Computed values

HfSnO4 (P4/mmm) | PBEsol | mean atomic volume 10.8 Å3/atom
Ti2Ru4AgAl3 (P4mm) | PET-OMat-S (machine-learned potential) | bulk modulus B 156 GPa
AlIn5P6 (Cm) | PBE | ⟨d_NN⟩ (In site, 4-fold coordination) 2.573 Å
KMgSb (P4/nmm) | GW (G₀W₀@PBE) | calculated minimum direct energy gap 2.177 eV
BVO (Cmmm) | PBE+U (remark: doubtful: the gap is so narrow that the bands may be inverted) | harmonic average of the effective mass of holes over crystal directions 0.242 m_e
rhombohedral arsenic | LDA | frequency of the highest optical mode at Γ in the computed cell 239.5 cm-1
Sr2ZrSnO6 (I4/m), +1.5% biaxial strain in the (100) plane | HSE06@PBE | calculated E_g 5.83 eV
ordered ZrS1.25Se0.75 (P3m1) | r2SCAN | harmonic average of the effective mass of holes over crystal directions 0.279 m_e
HfZrO4 (Pc), -1% biaxial strain in the (001) plane | r2SCAN | largest O–ligand distance in the first coordination shell 2.256 Å | ε_zz (z normal to the (001) plane) 0.638 %
IrPdSi2 (Pmc2_1) | rSCAN (remark: doubtful: it includes the strain energy of another functional's geometry) | formation energy per atom -0.64 eV per atom
InScTe3, isolated sheet | HSEsol (remark: doubtful) | ionization potential 5.34 eV
CSi2O6 (C2) | GW (G₀W₀@PBE) | calculated E_g 9.28 eV